Calculated properties

* RbW [Pm3̄m, No. 221]: PET-OMAD-S (machine-learned potential) (remark: doubtful: the cell and its end members may not have kept one structure) enthalpy of mixing ΔH_mix with respect to pure Im3̄m rubidium and Im3̄m tungsten 3583 meV per atom